Compound & Space group & Functional & Lattice constant a [Å] & Lattice constant c [Å] \\
\hline
CaMn2Al9 & P6/mmm & GGA-PBE & 8.382 & 3.357 \\